First-principles data

At the r2SCAN+rVV10 level, rhombohedral Sr2NI(10-14) covered by rhombohedral Sr2NBr(10-14) shows a work of separation of 1.01 J/m², a shortest distance across of 2.61 Å and an interface dipole of -0.353 eV.

At the r2SCAN+rVV10 level, orthorhombic Ca3VN3(100) covered by tetragonal ZrO2(001) shows a work of separation of 1.53 J/m², a shortest distance across of 2.05 Å and an interface dipole of 1.80 eV.

According to r2SCAN+rVV10, rhombohedral Sb2Te3(0001) covered by cubic TaN(100) (remark: this method failed a lab check: work of separation) has a work of separation of 0.820 J/m².

According to r2SCAN+rVV10, olivine-type Ca2GeO4(100) covered by fcc Ag(110) (remark: this method failed a lab check: work of separation) has a work of separation of 0.828 J/m².

At the r2SCAN+rVV10 level, orthorhombic CaSO4(100) covered by chalcopyrite AgGaTe2(101) shows a work of separation of 0.189 J/m², a shortest distance across of 2.58 Å and an interface dipole of 0.171 eV.

At the r2SCAN+rVV10 level, cubic Si(110) covered by CsCl-type TlCl(110), coincidence cell 2 shows a work of separation of 0.869 J/m², a shortest distance across of 2.16 Å and an interface dipole of -0.853 eV.

According to r2SCAN+rVV10, PbFCl-type LaSF(001) covered by trigonal La2O2S(01-11) has a work of separation of 1.09 J/m², a shortest distance across of 2.39 Å and an interface dipole of -1.64 eV.

According to r2SCAN+rVV10, I-42d AgGaS2(101) on P-4m2 AlInP2(100) [zincblende (110)] has a work of separation of 0.870 J/m², a shortest distance across of 2.15 Å and an interface dipole of 0.314 eV.

At the r2SCAN+rVV10 level, cubic FeS2(100) covered by TiO2(112) (I41/amd) shows a work of separation of 1.79 J/m², a shortest distance across of 1.98 Å and an interface dipole of 0.380 eV.

According to r2SCAN+rVV10, cubic SrN2O6(100) covered by tetragonal ZnGeAs2(100), coincidence cell 2 has a work of separation of 0.282 J/m², a shortest distance across of 2.15 Å and an interface dipole of 0.0994 eV.

At the r2SCAN+rVV10 level, cubic BeS(110) covered by trigonal TiTe2(0001) (remark: this method failed a lab check: work of separation) shows a work of separation of 0.219 J/m².

According to r2SCAN+rVV10, xenotime TbPO4(110) covered by D0a TaNi3(100) (remark: this method failed a lab check: work of separation) has a work of separation of 1.00 J/m².

At the r2SCAN+rVV10 level, cubic GaSb(100) covered by cubic ScAl3(100) (remark: this method failed a lab check: work of separation) shows a work of separation of 1.34 J/m².

At the r2SCAN+rVV10 level, P6/mmm YCu5(10-10) on I4/mcm Hf2Ge(101) shows a work of separation of 3.18 J/m², a shortest distance across of 2.41 Å and a contact potential of 0.808 eV.

At the r2SCAN+rVV10 level, fcc Au(110) covered by 1T-PdTe2(0001), coincidence cell 4 shows a work of separation of 1.41 J/m², a shortest distance across of 2.60 Å and a contact potential of -0.216 eV.

According to r2SCAN+rVV10, defect chalcopyrite ZnIn2Te4(100) covered by cubic CdSe(110), coincidence cell 2 has a work of separation of 0.224 J/m², a shortest distance across of 2.57 Å and an interface dipole of -0.226 eV.